Task: estimate the PET-MAD-S 1.6 (machine-learned potential) result for monoclinic PdRaBaO$_3$ [C2/c, #15].
Answer: G$_{VRH}$ 43.04 GPa, E$_{VRH}$ 111.1 GPa, highest phonon frequency at q = 0 for the cell used in the calculation 555.5 cm-1, ν (Hill average) 0.291, longitudinal sound speed in the polycrystalline material 4.279 km/s and transverse elastic wave velocity in the polycrystal 2.323 km/s

Task: estimate the r2SCAN meta-GGA result for tetragonal MgRb$_2$Cl$_2$Br$_2$ [I4/mmm, #139].
Answer: a 5.031 Å, c lattice constant 17.03 Å, density 3.281 g cm⁻³ and mean NN distance 2.831 Å

Task: estimate the r2SCAN meta-GGA result for hexagonal Zn$_2$Sc [P6/mmm, #191] (-3% biaxial strain in the (0001) plane, other dimensions held).
Answer: average DOS within approximately ±0.2 eV of the Fermi level 0.541 states/eV per atom, mean Fermi velocity ⟨v$_F$⟩ 5.483 10⁵ m/s, strain energy per atom 25.32 meV atom⁻¹ and half-trace of the in-plane stress tensor (compression negative) -8.633 GPa

Task: estimate the HSE06 hybrid DFT result for orthorhombic ZrBiCuS$_4$ [Imma, #74].
Answer: average volume per atom 22.6 Å^3/atom

Q: What does GGA-PBEsol give for trigonal In$_2$Au$_2$Sb [P$\bar{3}$m1, #164] (-4.5% uniaxial strain along [11-20])?
A: The average volume per atom is 23.4 Å^3/atom.

Q: What does PET-OMAD-S+D3(BJ) (machine-learned potential) give for tetragonal ZnCdMg$_2$Te$_4$ [I$\bar{4}$2m, #121] (remark: without LO-TO splitting)?
A: The highest-frequency Γ mode without LO–TO splitting is 275 cm-1.

Q: What does r2SCAN meta-GGA give for orthorhombic GaIn$_2$ScN$_4$ [Pmm2, #25] (remark: without LO-TO splitting)?
A: The highest-frequency Γ mode without LO–TO splitting is 620 cm-1.

Q: What does PET-OMAD-S (machine-learned potential) give for RuB [I41md]?
A: The average volume per atom is 10.0 Å^3/atom.

Q: What does r2SCAN+D3(BJ) give for triclinic Ga$_3$In$_3$SeS$_2$Te$_3$ [P1, #1]?
A: The E$_f$ is -0.52 eV/atom.

Task: estimate the HSE06 hybrid DFT result for V4GaC2As [P-6m2].
Answer: average DOS within approximately ±0.2 eV of the Fermi level 0.392 states/eV per atom

Task: estimate the r2SCAN meta-GGA result for tetragonal TiAg$_2$CdS$_4$ [I$\bar{4}$, #82].
Answer: density 4.484 g cm⁻³, mean NN distance 2.381 Å, a 5.797 Å, c lattice constant 11.11 Å and mean Cd-site bond distance (CN = 4) 2.536 Å

Q: What does GGA-PBEsol give for CaCdOSe [P63mc]?
A: The stiffness matrix element C13 is 43.81 GPa, the stiffness matrix element C33 is 94.41 GPa, the stiffness matrix element C44 is 26.46 GPa, the ν (Hill average) is 0.313, the longitudinal sound speed in the polycrystalline material is 4.435 km/s and the transverse elastic wave velocity in the polycrystal is 2.313 km/s.

Q: What does PET-MAD-S 1.6 (machine-learned potential) give for rhombohedral KCsSe$_6$At$_2$ [R3, #146]?
A: The stiffness matrix element C11 is 11.52 GPa, the stiffness matrix element C12 is 12.69 GPa, the stiffness matrix element C13 is 4.63 GPa, the stiffness matrix element C33 is 5.80 GPa and the stiffness matrix element C44 is 0.93 GPa.

Q: What does GAM give for trigonal InCaO$_6$I [P312, #149]?
A: The E$_f$ is -1.21 eV/atom.

Task: estimate the GGA-PBEsol result for cubic AlNiGe [F$\bar{4}$3m, #216] (remark: without LO-TO splitting).
Answer: highest-frequency Γ mode without LO–TO splitting 294 cm-1

Task: estimate the HSE06 hybrid DFT result for YAgOS [R-3m].
Answer: computed E$_{gap}$ 2.08 eV

Task: estimate the PET-OMAD-S (machine-learned potential) result for rock-salt magnesium selenide [Fm$\bar{3}$m, #225].
Answer: average volume per atom 20.2 Å^3/atom

Task: estimate the HSE12s+SOC result for tetragonal Cu$_2$LaAsP [I4mm, #107].
Answer: average DOS within approximately ±0.2 eV of the Fermi level 0.278 states/eV per atom

Q: What does DFT-LDA give for tetragonal Ga$_4$Ti$_2$La [I4/mmm, #139]?
A: The average DOS within approximately ±0.2 eV of the Fermi level is 0.868 states/eV per atom.

Task: estimate the GGA-PBEsol result for BaMg2Ag4 [I4/mmm].
Answer: E$_f$ -0.22 eV/atom

Q: What does rVV10 give for Zr3S2Se3Te [P3m1]?
A: The E$_f$ is -1.36 eV/atom.

Task: estimate the PET-OMAD-S (machine-learned potential) result for tetragonal Y$_4$La [I4/m, #87].
Answer: E$_f$ 0.09 eV/atom

Task: estimate the GGA-PBEsol result for tetragonal CdAgAsO$_4$ [I$\bar{4}$, #82].
Answer: stiffness matrix element C13 26.25 GPa, stiffness matrix element C33 37.97 GPa, stiffness matrix element C44 8.59 GPa and ν (Hill average) 0.390

Task: estimate the PET-OMat-S (machine-learned potential) result for NiAuCu2 [R3m].
Answer: G$_{VRH}$ 45.75 GPa, E$_{VRH}$ 124.7 GPa, stiffness matrix element C11 228.0 GPa, stiffness matrix element C12 128.8 GPa, stiffness matrix element C13 106.0 GPa and stiffness matrix element C33 232.0 GPa

Task: estimate the GGA-PBEsol result for Ta6CN5 [Amm2].
Answer: E$_f$ -1.20 eV/atom

Task: estimate the SevenNet-l3i5 (machine-learned potential) result for TaIr [P4/mmm].
Answer: wavenumber of the lowest-lying optical phonon at the Brillouin zone centre (negative if imaginary) 68.28 cm-1

Task: estimate the PET-OMat-S (machine-learned potential) result for orthorhombic SnTaV$_2$ [Cmcm, #63] (-2.25% biaxial strain in the (001) plane, other dimensions held).
Answer: strain energy per atom 19.23 meV atom⁻¹ and half-trace of the in-plane stress tensor (compression negative) -8.852 GPa

Task: estimate the r2SCAN meta-GGA result for Y2SiMoO8 [I-4].
Answer: computed E$_{gap}$ 2.65 eV

Task: estimate the optB88-vdW result for monoclinic BiAsSe$_2$Te [P2$_1$/m, #11] (at 3 GPa).
Answer: average volume per atom 27.4 Å^3/atom

Q: What does GGA-PBEsol give for MgCd4Se5 [R3m]?
A: The computed direct band gap is 0.728 eV.

Task: estimate the r2SCAN+D3(BJ)+SOC result for Heusler SnPd$_2$Hf [Fm$\bar{3}$m, #225].
Answer: average DOS within approximately ±0.2 eV of the Fermi level 0.373 states/eV per atom and mean Fermi velocity ⟨v$_F$⟩ 5.558 10⁵ m/s

Task: estimate the HSE06 hybrid DFT result for trigonal TlAgGeH$_6$ [P312, #149].
Answer: average volume per atom 13.5 Å^3/atom